r2SCAN meta-GGA predicts that intermetallic CuAuSn in I4/mmm, #139 (+1% isotropic strain within the (001) plane) has a strain normal to the (001) plane of -1.157 %.
HSE06 hybrid DFT gives ZrGeO$_{4}$ in P4/nbm, #125 (+1% isotropic strain within the (001) plane) a strain normal to the (001) plane of -0.597 %.
HSE06 hybrid DFT gives SnPb4S2Te3 in I4mm (+0.8% biaxial strain in the (001) plane) a strain normal to the (001) plane of -0.154 %.
r2SCAN meta-GGA gives titanium oxide (Ti$_{4}$O$_{5}$) in I4/m, #87 (-1% isotropic strain within the (001) plane) a strain normal to the (001) plane of 0.444 %.
DFT (PBEsol) gives intermetallic TiFe$_{3}$Al$_{2}$ in P4/mmm, #123 (-3.6% isotropic strain within the (001) plane) a strain normal to the (001) plane of 3.502 %.
HSE06 hybrid DFT predicts that Co2WSi3 in P-4m2 (-0.8% biaxial strain in the (001) plane) has a strain normal to the (001) plane of 0.632 %.
r2SCAN meta-GGA predicts that intermetallic TiAl$_{2}$ in I4$_{1}$/amd, #141 (+3% isotropic strain within the (001) plane) has a strain normal to the (001) plane of -1.815 %.
r2SCAN meta-GGA gives TiPdSi2 in P4/mmm (+1% biaxial strain in the (001) plane) a strain normal to the (001) plane of -1.071 %.
HSE06 hybrid DFT gives CdHg2ZnTe4 in I-4 (-0.8% biaxial strain in the (001) plane) a strain normal to the (001) plane of 0.996 %.
r2SCAN meta-GGA gives Sr3Zn in P4/mmm (+2% biaxial strain in the (001) plane) a strain normal to the (001) plane of -1.924 %.
DFT (PBEsol) gives cadmium tin selenide (CdSn$_{4}$Se$_{5}$) in I4/m, #87 (+1.5% isotropic strain within the (001) plane) a strain normal to the (001) plane of -0.368 %.
HSE06 hybrid DFT predicts that AgGa2PSe2 in I-4m2 (+0.5% biaxial strain in the (001) plane) has a strain normal to the (001) plane of -0.513 %.
r2SCAN meta-GGA predicts that molybdenum vanadium silicide (Mo$_{2}$VSi$_{2}$) in P4/mbm, #127 (+2.4% isotropic strain within the (001) plane) has a strain normal to the (001) plane of -2.186 %.
r2SCAN meta-GGA predicts that intermetallic Ir$_{3}$Al in I4/mcm, #140 (+2% isotropic strain within the (001) plane) has a strain normal to the (001) plane of -2.088 %.
DFT (PBEsol) predicts that intermetallic MnPdNiGa in I$\bar{4}$m2, #119 (+1% isotropic strain within the (001) plane) has a strain normal to the (001) plane of -1.309 %.
DFT (PBEsol) gives intermetallic FeCo$_{2}$Ni in I$\bar{4}$m2, #119 (+1.6% isotropic strain within the (001) plane) a strain normal to the (001) plane of -1.981 %.
r2SCAN meta-GGA gives hafnium germanide (Hf$_{3}$Ge$_{2}$) in P4/mbm, #127 (-3.6% isotropic strain within the (001) plane) a strain normal to the (001) plane of 2.954 %.
DFT (PBEsol) gives intermetallic RuNi$_{2}$Pt$_{2}$Pd in P4/mmm, #123 (+1% isotropic strain within the (001) plane) a strain normal to the (001) plane of -1.284 %.
DFT (PBEsol) gives intermetallic CrCo$_{3}$ in I4/mmm, #139 (-0.5% isotropic strain within the (001) plane) (remark: doubtful) a strain normal to the (001) plane of 0.491 %.
r2SCAN meta-GGA gives lead tin selenide (Pb$_{3}$Sn$_{2}$Se$_{5}$) in I4/mmm, #139 (-0.5% isotropic strain within the (001) plane) a strain normal to the (001) plane of 0.080 %.
r2SCAN meta-GGA gives intermetallic Ag$_{4}$Mg$_{5}$Tl in P4/mmm, #123 (+1.5% isotropic strain within the (001) plane) a strain normal to the (001) plane of -1.132 %.
r2SCAN meta-GGA predicts that calcium lanthanum iridium arsenide (CaLaIr$_{4}$As$_{4}$) in P4/mmm, #123 (+1.5% isotropic strain within the (001) plane) has a strain normal to the (001) plane of -1.859 %.
r2SCAN meta-GGA gives intermetallic Y$_{3}$ZrRh$_{4}$ in P4/mmm, #123 (-2% isotropic strain within the (001) plane) a strain normal to the (001) plane of 2.048 %.
r2SCAN meta-GGA predicts that Hf5Te4 in I4/m (-0.5% biaxial strain in the (001) plane) has a strain normal to the (001) plane of 0.510 %.